Relaxed structures from a DFT study of an N vacancy near the interface of Si2N2O on Si(001)

They can include metastable forms and reference structures, such as a clean host or a free molecule. Learned potentials proposed many of the starting structures, and made any amorphous part.

A periodic cell (H8N49O25Si161, charge -1), relaxed in r2SCAN:
243
Lattice="11.5491 0 0 0 11.5491 0 -0.0578 0.2343 28.0609" pbc="T T T"
O 7.367 7.494 0.095
N 11.331 0.229 0.153
N 3.504 3.343 0.364
Si 9.492 3.903 0.712
Si 6.542 11.484 0.656
Si 5.897 7.643 0.849
Si 1.381 0.342 0.886
Si 5.108 3.704 0.918
Si 1.374 7.783 0.9
Si 9.706 0.097 0.971
Si 10.484 7.808 0.992
Si 2.077 4.03 1.144
Si 1.898 9.818 2.043
Si 5.814 1.809 2.099
Si 9.625 5.866 2.074
Si 5.965 9.649 2.094
Si 9.525 2.057 2.248
Si 5.59 5.719 2.175
Si 9.76 9.676 2.249
Si 1.669 2.091 2.412
Si 1.925 5.991 2.362
Si 7.645 5.814 3.444
Si 3.9 9.759 3.379
Si 3.806 1.915 3.485
Si 7.623 1.983 3.59
Si 11.475 5.777 3.597
Si 7.787 9.618 3.569
Si 0.091 9.751 3.62
Si 11.357 2.042 3.744
Si 3.831 5.929 3.686
Si 3.827 0.044 4.89
Si 3.832 3.881 4.871
Si 7.667 3.934 4.897
Si 7.681 7.702 4.914
Si 11.53 7.765 4.92
Si 3.866 7.894 4.916
Si 7.695 11.578 4.917
Si 11.506 0.076 5.02
Si 11.472 3.948 5.052
Si 1.922 0.068 6.303
Si 5.754 0.056 6.266
Si 1.925 3.892 6.276
Si 5.741 3.933 6.258
Si 9.536 3.933 6.345
Si 9.6 7.745 6.304
Si 1.922 7.781 6.275
Si 5.766 7.798 6.305
Si 9.572 11.592 6.347
Si 5.757 2.004 7.623
Si 1.934 5.824 7.621
Si 5.73 5.838 7.648
Si 1.917 1.993 7.661
Si 9.572 1.992 7.682
Si 9.579 5.837 7.702
Si 1.893 9.692 7.664
Si 5.756 9.716 7.674
Si 9.569 9.669 7.697
Si 3.84 2.015 9.009
Si 7.648 1.997 9.038
Si 11.524 1.994 9.011
Si 0.005 5.795 8.996
Si 3.816 5.812 9.027
Si 7.642 5.832 9.046
Si 3.822 9.704 9.032
Si 11.524 9.68 9.033
Si 7.649 9.707 9.07
Si -0.001 7.714 10.342
Si 3.828 0.114 10.38
Si 7.648 0.098 10.43
Si -0.01 3.893 10.415
Si 3.807 3.899 10.432
Si 7.649 3.9 10.432
Si 3.816 7.746 10.353
Si 7.634 7.757 10.391
Si 11.525 11.631 10.378
Si 1.905 0.148 11.741
Si 1.909 7.747 11.722
Si 5.703 7.717 11.743
Si 9.611 7.72 11.665
Si 9.607 11.63 11.745
Si 5.712 0.103 11.797
Si 1.887 3.89 11.84
Si 5.718 3.878 11.814
Si 9.603 3.886 11.778
Si 9.634 9.641 12.993
Si 1.9 9.731 12.984
Si 5.664 9.66 13.04
Si 9.573 5.848 13.085
Si 9.642 1.963 13.178
Si 5.716 5.806 13.154
Si 1.913 5.861 13.151
Si 1.881 1.979 13.279
Si 5.703 1.994 13.263
Si 7.659 9.531 14.227
Si 0.015 9.798 14.338
Si 11.488 5.98 14.431
Si 3.737 9.676 14.408
Si 7.719 1.928 14.528
Si 7.662 5.77 14.482
Si 3.825 5.805 14.576
Si 3.785 1.947 14.725
Si 11.492 1.996 14.691
Si 7.648 11.366 15.604
Si 0.024 7.976 15.737
Si -0.026 4.128 15.836
Si 7.588 7.738 15.753
Si 3.688 7.801 15.824
Si 7.802 3.876 15.907
Si 3.736 11.428 15.974
Si 11.466 11.476 15.992
Si 3.785 3.949 16.101
Si 9.562 8.206 16.904
Si 5.829 10.701 16.901
Si 5.629 8.175 17.073
Si 5.882 3.662 17.238
Si 9.371 11.12 17.161
Si 9.72 4.4 17.314
Si 1.758 4.504 17.331
Si 1.801 7.71 17.296
Si 1.792 11.148 17.442
O 9.295 1.005 18.009
N 1.644 6.087 18.038
N 9.093 9.585 18.026
N 6.09 2.201 18.282
H 10.056 3.33 18.276
Si 9.766 6.559 18.467
O 5.324 7.273 18.455
O 1.427 3.491 18.572
N 6.31 4.699 18.622
Si 6.166 0.504 18.732
N 1.952 0.81 18.652
N 8.265 7.154 19.1
Si 1.726 9.341 19.28
Si 5.503 5.976 19.433
Si 8.87 1.471 19.491
Si 1.759 2.248 19.525
Si 6.657 3.278 19.514
Si 8.318 8.857 19.458
N 4.869 11.229 19.605
Si 3.309 0.345 19.724
Si 1.122 6.484 19.67
N 11.014 6.956 19.657
O 0.141 9.537 19.756
N 7.515 0.493 19.88
H 7.919 6.686 19.932
O 6.839 9.397 19.926
N 8.259 3.031 19.974
N 4.118 5.132 20.016
N 3.406 2.055 20.067
N 2.155 7.854 20.267
O 10.15 1.199 20.449
N 2.518 10.534 20.485
Si 10.911 8.4 20.627
Si 4.15 3.424 20.72
Si 5.521 10.015 20.732
N 1.338 5.304 20.841
O 6.285 6.462 20.838
O 5.753 3.154 20.874
N 9.297 8.838 20.891
N 0.836 2.498 21.029
Si 3.004 5.496 21.251
N 4.748 8.591 21.419
Si 7.498 0.342 21.592
Si 10.855 2.087 21.617
Si 8.437 3.275 21.692
Si 3.074 8.139 21.742
O 10.046 3.508 21.817
Si 1.371 3.915 21.844
N 3.088 3.912 21.924
N 6.039 11.128 21.986
H 7.698 4.446 22.14
Si 5.923 7.459 22.096
O 0.008 8.246 22.127
Si 2.39 10.747 22.148
N 8.728 10.987 22.327
Si 8.727 9.301 22.435
N 8.041 1.777 22.497
N 3.068 6.609 22.52
O 3.592 11.707 22.609
N 7.21 8.474 22.708
O 1.077 11.432 22.774
N 2.586 9.264 22.927
Si 5.088 0.309 23.175
N 10.758 1.421 23.229
Si 9.144 0.719 23.403
N 5.159 2.021 23.363
H 6.053 2.493 23.37
N 0.825 4.266 23.486
N 5.392 6.398 23.469
H 6.837 8.832 23.589
Si 11.132 8.087 23.69
Si 0.834 1.062 23.864
O 7.955 6.072 23.864
N 10.555 6.51 23.914
N 9.762 9.133 23.884
N 2.221 2.11 23.968
Si 3.779 5.987 23.986
Si 3.893 2.615 24.296
Si 11.337 5.124 24.45
N 3.511 4.319 24.465
Si 6.534 5.963 24.608
Si 2.22 9.372 24.578
Si 1.911 3.659 24.682
Si 9.228 5.962 24.807
N 0.903 8.229 24.807
N 5.345 11.353 24.785
H 1.82 10.71 24.896
N 8.521 11.558 24.895
N 9.886 4.372 25.02
H 5.161 10.407 25.093
O 6.56 4.458 25.214
Si 9.22 10.027 25.253
O 0.579 0.701 25.436
N 3.211 6.782 25.42
O 3.478 9.298 25.685
O 6.444 7.091 25.79
N 0.645 5.582 25.919
Si 1.513 7.014 25.871
Si 5.409 0.961 26.048
N 4.137 2.086 25.974
N 6.861 1.94 26.128
O 8.088 9.185 26.082
O 8.937 6.694 26.233
N 9.796 1.738 26.308
N 1.632 3.257 26.347
O 10.418 10.487 26.269
Si 8.261 0.973 26.352
Si 9.766 3.435 26.436
Si 10.984 0.475 26.522
Si 6.875 3.608 26.584
Si 7.713 7.705 26.595
Si 3.56 7.966 26.629
Si 2.949 2.446 27.145
Si 0.792 4.44 27.266
N 8.369 3.872 27.357
N 1.995 7.725 27.381
O 5.456 11.636 27.436
O 5.785 4.222 27.571
H 10.022 8.192 27.642
N 10.788 3.971 27.699
O 4.723 8.053 27.717
O 2.413 1.025 27.789
N 8.146 0.285 27.994

A periodic cell (H8N49O25Si161, charge -1), relaxed in r2SCAN:
243
Lattice="11.5491 0 0 0 11.5491 0 -0.0578 0.2343 28.0609" pbc="T T T"
O 7.375 7.485 0.114
N 11.316 0.274 0.168
N 3.489 3.351 0.366
Si 9.49 3.938 0.712
Si 6.532 11.495 0.654
Si 1.373 0.356 0.882
Si 5.092 3.709 0.922
Si 5.915 7.625 0.886
Si 1.359 7.775 0.931
Si 9.693 0.115 0.979
Si 10.477 7.806 1.005
Si 2.062 4.039 1.14
Si 1.891 9.818 2.034
Si 5.804 1.806 2.091
Si 9.621 5.867 2.094
Si 5.966 9.646 2.091
Si 9.522 2.071 2.242
Si 5.595 5.699 2.199
Si 9.753 9.679 2.242
Si 1.668 2.093 2.408
Si 1.921 5.98 2.379
Si 3.895 9.734 3.366
Si 3.802 1.895 3.476
Si 7.646 5.783 3.459
Si 7.619 1.965 3.579
Si 11.474 5.748 3.605
Si 7.786 9.596 3.562
Si 0.088 9.729 3.61
Si 11.355 2.019 3.736
Si 3.828 5.9 3.696
Si 3.833 3.846 4.87
Si 7.669 3.898 4.9
Si 7.679 7.676 4.907
Si 11.531 7.737 4.911
Si 3.863 7.868 4.909
Si 3.822 11.562 4.87
Si 7.696 11.552 4.899
Si 11.509 0.047 5.005
Si 11.474 3.913 5.052
Si 5.75 11.556 6.237
Si 1.928 3.842 6.273
Si 5.741 3.882 6.252
Si 9.539 3.88 6.339
Si 1.922 7.737 6.266
Si 9.602 7.698 6.289
Si 5.763 7.751 6.292
Si 9.576 11.544 6.322
Si 1.924 11.57 6.286
Si 1.923 1.935 7.649
Si 5.755 1.938 7.597
Si 1.937 5.774 7.61
Si 5.732 5.787 7.634
Si 1.896 9.644 7.649
Si 5.754 9.668 7.649
Si 9.58 1.929 7.659
Si 9.582 5.785 7.685
Si 9.575 9.619 7.669
Si 3.848 1.937 8.992
Si 7.651 1.903 8.994
Si 11.528 1.919 8.99
Si 0.006 5.729 8.978
Si 3.821 5.747 9.013
Si 7.646 5.759 9.026
Si 3.826 9.641 9.014
Si 7.653 9.64 9.028
Si 11.525 9.618 9.009
Si 0 7.649 10.315
Si 3.825 7.681 10.333
Si 7.641 7.697 10.349
Si -0.01 3.814 10.385
Si 3.817 3.819 10.404
Si 7.651 3.794 10.374
Si -0.022 11.557 10.36
Si 3.838 11.586 10.372
Si 7.659 11.559 10.394
Si 9.607 7.645 11.63
Si 9.588 3.762 11.724
Si 5.725 7.646 11.709
Si 1.912 7.667 11.689
Si 9.606 11.532 11.72
Si 1.906 11.605 11.722
Si 1.893 3.787 11.799
Si 5.742 3.768 11.767
Si 5.739 11.552 11.771
Si 9.527 5.73 12.985
Si 1.905 9.637 12.966
Si 5.689 9.569 13.036
Si 9.645 9.551 12.981
Si 5.776 5.707 13.071
Si 1.919 5.76 13.085
Si 5.731 1.887 13.226
Si 9.635 1.853 13.157
Si 1.879 1.881 13.254
Si 7.684 9.457 14.237
Si 11.434 5.802 14.283
Si 0.028 9.661 14.334
Si 3.889 5.677 14.436
Si 3.744 9.566 14.387
Si 7.727 1.865 14.529
Si 7.682 5.7 14.466
Si 3.81 1.797 14.661
Si 11.482 1.846 14.668
Si -0.025 7.741 15.606
Si 7.652 11.304 15.602
Si 11.485 3.993 15.75
Si 3.767 7.631 15.717
Si 7.635 7.663 15.768
Si 3.859 3.818 15.938
Si 7.843 3.827 15.918
Si 3.732 11.308 15.971
Si 11.475 11.331 16.007
Si 1.808 6.982 16.907
Si 5.831 10.652 16.908
Si 1.842 4.453 17.007
Si 5.647 8.131 17.042
Si 9.606 8.117 16.96
Si 5.893 3.639 17.209
Si 9.366 11.066 17.168
Si 9.777 4.375 17.355
Si 1.807 11.054 17.49
O 9.293 0.959 18.003
N 9.085 9.538 18.033
N 6.081 2.187 18.262
H 10.127 3.268 18.275
O 1.547 3.645 18.44
N 1.581 7.612 18.435
O 5.346 7.297 18.453
N 1.949 0.832 18.603
N 6.274 4.696 18.598
Si 9.796 6.569 18.622
Si 6.144 0.495 18.735
N 8.248 7.149 19.16
Si 1.764 2.35 19.392
Si 5.529 6.009 19.431
Si 1.698 9.345 19.443
Si 8.859 1.472 19.471
Si 6.629 3.276 19.493
Si 8.271 8.863 19.482
N 4.831 11.27 19.625
Si 3.275 0.42 19.757
O 0.084 9.602 19.813
N 7.503 0.5 19.88
N 8.237 3.039 19.938
Si 1.098 6.836 19.883
N 10.917 6.992 19.911
O 6.783 9.413 19.921
N 3.386 2.151 19.993
N 4.13 5.222 20.025
H 7.917 6.707 20.012
O 10.14 1.236 20.438
N 2.465 10.667 20.568
Si 4.125 3.505 20.69
N 2.082 8.083 20.652
Si 10.823 8.524 20.727
N 1.395 5.428 20.757
Si 5.493 10.058 20.756
N 0.811 2.623 20.908
O 5.721 3.184 20.852
O 6.286 6.512 20.852
N 9.206 8.924 20.935
Si 3.029 5.605 21.27
N 4.747 8.643 21.49
Si 7.49 0.391 21.599
Si 10.861 2.164 21.565
Si 8.424 3.323 21.65
O 10.03 3.573 21.767
Si 1.36 4.022 21.762
N 3.071 3.991 21.902
Si 3.108 8.243 21.975
N 6.027 11.184 21.995
H 7.681 4.502 22.073
Si 5.925 7.499 22.121
O 11.491 8.464 22.222
Si 2.407 10.841 22.236
N 8.714 11.052 22.363
N 8.031 1.841 22.483
Si 8.68 9.369 22.497
O 3.59 0.315 22.605
N 3.055 6.655 22.61
N 7.185 8.524 22.764
O 1.072 11.452 22.888
N 2.707 9.42 23.125
Si 5.09 0.391 23.181
N 10.759 1.508 23.194
Si 9.139 0.801 23.406
N 5.17 2.099 23.392
H 6.057 2.582 23.428
N 0.816 4.341 23.427
N 5.398 6.428 23.482
H 6.788 8.868 23.64
Si 11.108 8.201 23.77
Si 0.808 1.151 23.88
O 7.963 6.112 23.859
N 10.567 6.599 23.921
N 2.2 2.184 23.96
Si 3.794 6.024 24.035
N 9.699 9.191 23.959
Si 3.873 2.665 24.306
Si 11.338 5.191 24.412
N 3.502 4.368 24.48
Si 6.549 6.014 24.615
Si 1.889 3.738 24.659
Si 2.214 9.502 24.74
Si 9.238 6.039 24.801
N 5.337 11.406 24.784
N 0.894 8.327 24.878
N 8.508 11.646 24.911
N 9.89 4.445 25.006
H 5.181 10.452 25.08
H 1.784 10.82 25.097
O 6.559 4.514 25.228
Si 9.175 10.111 25.302
O 0.531 0.813 25.448
N 3.226 6.853 25.444
O 6.454 7.155 25.785
N 0.678 5.61 25.874
Si 1.52 7.063 25.878
O 3.45 9.376 25.861
N 4.114 2.115 25.975
Si 5.394 1.003 26.056
N 6.837 1.997 26.159
O 8.946 6.78 26.22
O 8.051 9.274 26.155
N 9.773 1.817 26.337
N 1.621 3.299 26.331
O 10.392 10.565 26.296
Si 8.243 1.045 26.374
Si 9.755 3.516 26.426
Si 10.957 0.553 26.542
Si 6.862 3.666 26.599
Si 7.71 7.765 26.611
Si 3.552 7.983 26.701
Si 2.921 2.471 27.136
Si 0.794 4.484 27.249
N 8.36 3.948 27.356
N 1.984 7.698 27.424
O 5.447 11.661 27.434
O 5.765 4.27 27.582
H 10.037 8.179 27.649
N 10.78 4.054 27.685
O 2.385 1.045 27.772
O 4.724 8.008 27.775
N 8.134 0.321 28.001

A periodic cell (H8N49O25Si161, net moment 1 μB), relaxed in r2SCAN:
243
Lattice="11.5491 0 0 0 11.5491 0 -0.0578 0.2343 28.0609" pbc="T T T"
O 7.358 7.491 0.092
N 11.326 0.235 0.164
N 3.502 3.344 0.368
Si 9.492 3.91 0.717
Si 6.539 11.49 0.668
Si 1.381 0.342 0.889
Si 5.104 3.706 0.923
Si 5.892 7.639 0.852
Si 1.37 7.779 0.903
Si 9.701 0.097 0.98
Si 10.481 7.804 0.989
Si 2.074 4.03 1.148
Si 1.898 9.813 2.041
Si 5.814 1.811 2.105
Si 9.625 5.865 2.08
Si 5.963 9.645 2.095
Si 9.525 2.058 2.25
Si 5.588 5.716 2.181
Si 9.757 9.67 2.248
Si 1.671 2.087 2.415
Si 1.925 5.988 2.365
Si 7.645 5.806 3.447
Si 3.898 9.748 3.379
Si 3.807 1.907 3.486
Si 7.624 1.978 3.593
Si 11.475 5.769 3.599
Si 7.786 9.607 3.568
Si 0.09 9.739 3.617
Si 11.357 2.032 3.744
Si 3.829 5.921 3.69
Si 3.833 3.87 4.871
Si 7.669 3.926 4.899
Si 7.681 7.692 4.915
Si 11.53 7.754 4.921
Si 3.867 7.884 4.919
Si 3.827 11.582 4.887
Si 7.696 11.567 4.913
Si 11.508 0.063 5.016
Si 11.474 3.937 5.051
Si 1.923 0.052 6.298
Si 1.927 3.877 6.274
Si 5.742 3.918 6.257
Si 9.538 3.918 6.343
Si 9.601 7.729 6.304
Si 1.922 7.766 6.276
Si 5.767 7.781 6.306
Si 5.755 11.588 6.26
Si 9.575 11.575 6.34
Si 5.758 1.985 7.615
Si 1.936 5.806 7.619
Si 5.734 5.819 7.649
Si 1.919 1.975 7.655
Si 9.576 1.973 7.673
Si 9.581 5.818 7.702
Si 1.895 9.677 7.66
Si 5.759 9.701 7.67
Si 9.572 9.653 7.692
Si 3.842 1.993 9
Si 7.651 1.97 9.024
Si 11.527 1.972 9.003
Si 0.008 5.772 8.993
Si 3.818 5.79 9.025
Si 7.645 5.803 9.048
Si 3.825 9.685 9.027
Si 11.527 9.662 9.027
Si 7.652 9.687 9.064
Si 0.001 7.693 10.333
Si 3.82 7.726 10.344
Si 3.831 0.094 10.374
Si -0.007 3.866 10.409
Si 3.81 3.871 10.426
Si 7.654 3.859 10.427
Si 7.638 7.736 10.38
Si -0.022 11.611 10.371
Si 7.653 11.628 10.421
Si 1.908 0.126 11.734
Si 1.913 7.722 11.709
Si 5.71 7.69 11.731
Si 9.613 7.696 11.654
Si 9.611 11.609 11.738
Si 5.722 3.833 11.806
Si 9.609 3.843 11.773
Si 1.891 3.857 11.832
Si 5.717 11.633 11.787
Si 5.677 9.639 13.018
Si 9.633 9.618 12.978
Si 1.903 9.705 12.969
Si 1.919 5.832 13.131
Si 5.737 5.768 13.125
Si 9.563 5.813 13.058
Si 9.651 1.927 13.192
Si 1.884 1.948 13.281
Si 5.703 1.957 13.275
Si 7.663 9.518 14.217
Si 0.016 9.777 14.318
Si 11.48 5.923 14.391
Si 3.748 9.651 14.379
Si 7.723 1.909 14.535
Si 3.846 5.741 14.53
Si 7.67 5.742 14.472
Si 3.774 1.906 14.744
Si 11.51 1.959 14.71
Si 7.657 11.346 15.603
Si 3.765 7.748 15.745
Si 7.584 7.718 15.73
Si 11.505 7.928 15.672
Si -0.024 4.105 15.838
Si 7.811 3.86 15.909
Si 3.758 11.361 15.99
Si 11.459 11.418 16.011
Si 3.796 3.925 16.097
Si 9.536 8.19 16.902
Si 5.851 10.678 16.916
Si 1.817 7.59 17.043
Si 5.648 8.164 17.068
Si 5.891 3.658 17.235
Si 9.364 11.101 17.176
Si 9.729 4.387 17.323
Si 1.771 4.5 17.314
Si 1.805 11.099 17.462
O 9.305 0.989 18.015
N 1.658 6.113 18.007
N 9.092 9.564 18.039
N 6.094 2.197 18.281
H 10.071 3.321 18.287
O 5.33 7.276 18.446
Si 9.765 6.558 18.462
N 1.97 0.79 18.646
O 1.427 3.49 18.553
N 6.315 4.698 18.619
Si 6.178 0.503 18.736
N 8.267 7.138 19.114
Si 5.519 5.983 19.428
Si 8.877 1.472 19.494
Si 1.746 2.252 19.516
Si 6.659 3.277 19.512
Si 8.309 8.841 19.474
Si 1.685 9.54 19.495
Si 1.13 6.545 19.636
N 11.034 7.033 19.611
N 4.873 11.241 19.615
Si 3.34 0.396 19.743
N 7.522 0.493 19.883
O 6.834 9.403 19.927
O 0.091 9.639 19.868
N 3.401 2.092 20.045
N 8.26 3.031 19.972
N 4.123 5.153 20.001
H 7.94 6.667 19.952
N 2.137 7.959 20.211
O 10.159 1.21 20.453
N 2.514 10.652 20.573
Si 4.15 3.454 20.71
Si 10.884 8.418 20.659
Si 5.533 10.034 20.747
N 1.349 5.356 20.8
O 6.28 6.483 20.836
O 5.746 3.164 20.867
N 9.267 8.818 20.917
N 0.828 2.53 21.012
Si 3.011 5.513 21.235
N 4.742 8.617 21.412
Si 7.507 0.356 21.598
Si 10.854 2.108 21.622
Si 8.436 3.288 21.69
Si 3.076 8.178 21.735
O 10.045 3.531 21.808
Si 1.357 3.957 21.823
N 3.075 3.937 21.905
N 6.042 11.154 21.993
H 7.69 4.459 22.126
Si 5.914 7.475 22.1
O 0.005 8.235 22.138
Si 2.408 10.803 22.244
N 8.736 11 22.33
N 8.046 1.791 22.496
N 3.065 6.643 22.487
Si 8.711 9.314 22.457
O 3.611 0.197 22.689
N 7.187 8.499 22.721
O 1.072 11.461 22.824
N 2.583 9.283 22.94
Si 5.125 0.342 23.209
N 10.755 1.452 23.237
Si 9.146 0.734 23.414
N 5.169 2.056 23.376
H 6.054 2.544 23.411
N 0.822 4.304 23.464
N 5.381 6.414 23.459
H 6.813 8.846 23.606
Si 11.117 8.092 23.704
Si 0.823 1.108 23.894
O 7.941 6.077 23.852
N 10.537 6.519 23.915
N 9.753 9.143 23.892
N 2.211 2.15 23.966
Si 3.769 6.013 23.973
Si 3.886 2.637 24.304
N 3.507 4.348 24.45
Si 11.322 5.135 24.443
Si 6.522 5.98 24.606
Si 2.209 9.374 24.601
Si 1.905 3.701 24.68
Si 9.209 5.964 24.803
N 0.89 8.234 24.813
N 5.386 11.373 24.808
H 1.799 10.711 24.912
N 8.521 11.573 24.899
N 9.875 4.376 25.014
H 5.191 10.427 25.111
O 6.551 4.479 25.222
Si 9.218 10.043 25.264
N 3.2 6.808 25.4
O 0.581 0.73 25.457
O 3.471 9.315 25.7
O 6.433 7.123 25.771
N 0.648 5.578 25.904
Si 1.506 7.017 25.871
N 4.131 2.099 25.974
Si 5.412 0.983 26.068
N 6.861 1.96 26.138
O 8.088 9.199 26.091
O 8.917 6.697 26.226
N 9.792 1.749 26.315
N 1.636 3.275 26.342
O 10.423 10.501 26.268
Si 8.257 0.986 26.363
Si 9.76 3.447 26.439
Si 10.981 0.489 26.537
Si 6.873 3.629 26.593
Si 7.703 7.717 26.593
Si 3.553 7.973 26.633
Si 2.942 2.453 27.147
Si 0.79 4.446 27.268
N 8.367 3.89 27.36
N 1.991 7.717 27.381
O 5.444 11.66 27.454
O 5.779 4.236 27.576
H 10.02 8.179 27.638
N 10.785 3.984 27.696
O 4.717 8.045 27.719
O 2.403 1.031 27.785
N 8.141 0.29 27.999

A periodic cell (H8N49O25Si161, charge +1), relaxed in r2SCAN:
243
Lattice="11.5491 0 0 0 11.5491 0 -0.0578 0.2343 28.0609" pbc="T T T"
O 7.364 7.471 0.108
N 11.327 0.225 0.162
N 3.5 3.335 0.362
Si 9.485 3.899 0.713
Si 6.537 11.472 0.661
Si 1.38 0.331 0.896
Si 5.105 3.699 0.915
Si 5.896 7.634 0.862
Si 1.367 7.777 0.907
Si 9.703 0.094 0.984
Si 10.478 7.809 0.992
Si 2.074 4.024 1.146
Si 1.897 9.813 2.046
Si 5.812 1.806 2.095
Si 9.62 5.867 2.071
Si 5.965 9.645 2.1
Si 5.585 5.712 2.178
Si 9.523 2.059 2.251
Si 9.759 9.675 2.255
Si 1.667 2.087 2.414
Si 1.922 5.987 2.363
Si 7.643 5.819 3.441
Si 3.9 9.764 3.379
Si 3.807 1.921 3.482
Si 7.619 1.99 3.587
Si 11.47 5.781 3.595
Si 7.787 9.625 3.572
Si 0.091 9.755 3.622
Si 11.355 2.049 3.745
Si 3.828 5.933 3.686
Si 3.83 0.054 4.887
Si 3.833 3.887 4.868
Si 7.667 3.942 4.892
Si 7.681 7.709 4.91
Si 11.531 7.771 4.917
Si 3.867 7.902 4.911
Si 7.696 11.588 4.914
Si 11.508 0.085 5.018
Si 11.472 3.956 5.051
Si 1.925 0.084 6.297
Si 5.756 0.073 6.261
Si 9.574 0.059 6.342
Si 1.927 3.905 6.271
Si 5.742 3.948 6.251
Si 9.536 3.947 6.339
Si 1.924 7.795 6.268
Si 5.768 7.814 6.296
Si 9.601 7.759 6.297
Si 5.762 2.023 7.617
Si 1.938 5.84 7.61
Si 5.733 5.857 7.636
Si 1.921 2.01 7.655
Si 9.575 2.01 7.676
Si 9.583 5.854 7.692
Si 1.897 9.708 7.654
Si 5.761 9.734 7.664
Si 9.573 9.685 7.688
Si 3.846 2.041 8.999
Si 7.653 2.025 9.034
Si 11.528 2.019 9.001
Si 0.01 5.82 8.981
Si 3.821 5.837 9.013
Si 7.645 5.859 9.031
Si 3.827 9.727 9.019
Si 11.529 9.703 9.02
Si 7.654 9.732 9.058
Si 0.005 7.738 10.328
Si 3.824 7.771 10.337
Si -0.02 0.106 10.362
Si 3.838 0.14 10.364
Si 7.657 0.124 10.418
Si -0.006 3.923 10.4
Si 3.814 3.929 10.418
Si 7.653 3.936 10.422
Si 7.642 7.783 10.375
Si 9.618 7.749 11.649
Si 9.616 0.112 11.732
Si 1.913 0.184 11.717
Si 5.713 7.741 11.723
Si 1.918 7.776 11.703
Si 5.72 0.132 11.781
Si 1.893 3.94 11.819
Si 5.721 3.921 11.805
Si 9.61 3.941 11.762
Si 5.69 9.685 13.013
Si 9.637 9.667 12.975
Si 1.91 9.767 12.955
Si 9.627 2.014 13.141
Si 1.919 5.904 13.144
Si 9.584 5.896 13.089
Si 1.887 2.024 13.243
Si 5.73 2.03 13.24
Si 5.727 5.847 13.152
Si 7.671 9.543 14.22
Si 0.03 9.839 14.307
Si 11.504 6.053 14.436
Si 3.753 9.694 14.365
Si 7.73 1.96 14.526
Si 7.673 5.789 14.481
Si 11.488 2.124 14.624
Si 3.829 5.847 14.568
Si 3.792 2.045 14.682
Si 7.665 11.384 15.584
Si 3.738 7.85 15.82
Si 7.608 7.753 15.752
Si 0.019 8.056 15.762
Si 7.809 3.898 15.909
Si -0.017 4.215 15.851
Si 3.899 11.482 15.876
Si 11.362 11.591 15.873
Si 3.804 4.012 16.113
Si 9.562 8.233 16.927
Si 5.892 10.687 16.931
Si 1.836 11.661 17.017
Si 5.663 8.167 17.092
Si 5.896 3.669 17.244
Si 9.345 11.139 17.186
Si 9.719 4.418 17.323
Si 1.78 4.59 17.339
Si 1.843 7.822 17.274
O 9.282 1.023 18.014
N 1.665 6.206 18.075
N 9.093 9.608 18.052
N 6.092 2.193 18.275
H 10.069 3.351 18.284
O 1.449 3.478 18.518
Si 9.758 6.564 18.472
O 5.314 7.256 18.456
N 1.918 0.722 18.579
N 6.312 4.69 18.638
Si 6.171 0.502 18.749
N 8.254 7.164 19.086
Si 5.496 5.96 19.447
Si 8.858 1.464 19.507
Si 1.715 2.235 19.5
Si 6.656 3.263 19.519
Si 8.306 8.856 19.478
Si 1.7 9.271 19.534
N 4.864 11.2 19.603
Si 3.32 0.318 19.683
Si 1.091 6.455 19.726
N 11 6.952 19.68
O 0.112 9.528 19.837
N 7.509 0.477 19.889
H 7.889 6.686 19.906
O 6.82 9.381 19.923
N 3.37 2.028 19.975
N 8.254 3.02 19.986
N 4.107 5.107 20.021
O 10.142 1.162 20.446
N 2.126 7.804 20.36
N 2.48 10.547 20.464
Si 4.132 3.383 20.691
Si 10.861 8.369 20.685
N 1.333 5.248 20.842
O 6.282 6.448 20.843
Si 5.521 9.988 20.755
O 5.724 3.095 20.854
N 9.257 8.808 20.922
N 0.817 2.454 20.996
Si 2.999 5.438 21.274
N 4.737 8.559 21.429
Si 7.498 0.323 21.607
Si 10.838 2.045 21.622
Si 8.436 3.259 21.71
O 10.05 3.478 21.811
Si 3.091 8.082 21.816
N 3.075 3.84 21.905
Si 1.358 3.856 21.855
N 6.035 11.111 21.987
Si 5.923 7.428 22.121
H 7.694 4.431 22.151
O -0.009 8.227 22.157
Si 2.39 10.737 22.165
N 8.724 10.967 22.338
N 8.041 1.758 22.502
N 3.058 6.548 22.548
Si 8.706 9.284 22.476
O 3.602 11.711 22.527
N 7.186 8.463 22.731
O 1.074 11.414 22.769
N 2.59 9.254 22.937
Si 5.08 0.303 23.172
N 10.754 1.389 23.231
Si 9.136 0.696 23.427
N 5.146 2.011 23.358
H 6.045 2.473 23.418
N 0.811 4.222 23.479
N 5.388 6.37 23.478
H 6.816 8.8 23.622
Si 11.117 8.068 23.727
Si 0.826 1.037 23.88
O 7.954 6.057 23.866
N 10.552 6.488 23.919
N 9.748 9.112 23.908
N 2.212 2.082 23.965
Si 3.783 5.949 24.022
Si 3.884 2.588 24.312
Si 11.33 5.097 24.446
N 3.494 4.288 24.46
Si 6.537 5.94 24.62
Si 2.213 9.359 24.603
Si 1.895 3.631 24.695
Si 9.223 5.941 24.816
N 0.904 8.213 24.818
N 5.309 11.339 24.777
H 1.829 10.709 24.889
N 8.505 11.537 24.907
N 9.879 4.349 25.017
H 5.154 10.387 25.083
O 6.556 4.431 25.206
Si 9.205 10.011 25.281
O 0.571 0.667 25.442
N 3.217 6.763 25.432
O 3.472 9.279 25.693
O 6.442 7.067 25.797
N 0.662 5.546 25.899
Si 1.517 6.989 25.882
N 4.13 2.066 25.98
Si 5.401 0.939 26.056
N 6.851 1.92 26.126
O 8.069 9.166 26.094
O 8.936 6.678 26.238
N 9.792 1.72 26.301
O 10.407 10.472 26.284
Si 8.253 0.961 26.367
N 1.621 3.223 26.353
Si 9.759 3.417 26.44
Si 10.977 0.459 26.538
Si 6.867 3.59 26.588
Si 7.707 7.682 26.61
Si 3.559 7.951 26.647
Si 2.945 2.427 27.159
Si 0.788 4.417 27.269
N 8.361 3.854 27.356
N 1.993 7.704 27.387
O 5.459 11.607 27.433
O 5.776 4.217 27.563
H 10.016 8.195 27.642
N 10.78 3.966 27.695
O 4.727 8.05 27.722
O 2.415 1.004 27.798
N 8.143 0.279 28.004
